DFT results

Within GGA-PBEsol, Ti3Te [Pm-3n] is found to have a lowest q = 0 optical phonon frequency ν<sub>opt</sub> (minus sign if imaginary) of 102.9 cm-1.

ZnCu<sub>2</sub>GeTe<sub>3</sub>S [No. 8] (+3.6% strain along [010], no Poisson relaxation) was studied in r²SCAN, where its lowest q = 0 optical phonon frequency ν<sub>opt</sub> (minus sign if imaginary) equals 61.80 cm-1.

SnHgPb<sub>2</sub>S<sub>4</sub> [No. 25] was studied in GGA-PBEsol, where its lowest q = 0 optical phonon frequency ν<sub>opt</sub> (minus sign if imaginary) equals -36.57 cm-1.

Ta2WReP4 [P-6m2] was studied in SevenNet-l3i5 (machine-learned potential), where its lowest q = 0 optical phonon frequency ν<sub>opt</sub> (minus sign if imaginary) equals 72.74 cm-1.

AuGeAs2 [C2/m] (+0.75% biaxial strain in the (010) plane) was studied in HSE, where its lowest q = 0 optical phonon frequency ν<sub>opt</sub> (minus sign if imaginary) equals -54.78 cm-1.

Within r²SCAN, NaAlS2 [C2/c] (on the lattice of InAlS2) is found to have a lowest q = 0 optical phonon frequency ν<sub>opt</sub> (minus sign if imaginary) of 45.63 cm-1.

Within SevenNet-l3i5 (machine-learned potential), LiAgGa2S4 [I-42m] (+1.2% biaxial strain in the (001) plane) is found to have a lowest q = 0 optical phonon frequency ν<sub>opt</sub> (minus sign if imaginary) of 62.68 cm-1.

Within r²SCAN, WC<sub>2</sub> [No. 166] (with the lattice vectors of WB<sub>2</sub>) is found to have a lowest q = 0 optical phonon frequency ν<sub>opt</sub> (minus sign if imaginary) of -895.1 cm-1.

Within r2SCAN+D3(BJ), Mg4Nb2O9 [P63/m] is found to have a lowest q = 0 optical phonon frequency ν<sub>opt</sub> (minus sign if imaginary) of -145.7 cm-1, a mean electronic dielectric constant ε<sub>∞</sub> of 3.662, a n<sub>∞</sub> (orientational average) of 1.914 and a refractive index difference n<sub>e</sub> − n<sub>o</sub> of -0.133.

In2AsSb [Pmn21] was studied in r²SCAN, where its lowest q = 0 optical phonon frequency ν<sub>opt</sub> (minus sign if imaginary) equals 40.31 cm-1, its average lattice thermal conductivity at 300 K equals 11.41 W/(m K) and its average lattice thermal conductivity of the isotopically pure crystal at 300 K equals 11.44 W/(m K).

InAl2P2Sb [I-4m2] (at 8 GPa) was studied in GGA-PBEsol, where its lowest q = 0 optical phonon frequency ν<sub>opt</sub> (minus sign if imaginary) equals 52.65 cm-1, its average lattice thermal conductivity at 300 K equals 15.01 W/(m K), its in-plane (⊥ c) lattice thermal conductivity at 300 K equals 17.14 W/(m K) and its average lattice thermal conductivity of the isotopically pure crystal at 300 K equals 15.09 W/(m K).

Ta2NiAl3 [P63/mmc] was studied in HSE, where its lowest q = 0 optical phonon frequency ν<sub>opt</sub> (minus sign if imaginary) equals 116.0 cm-1.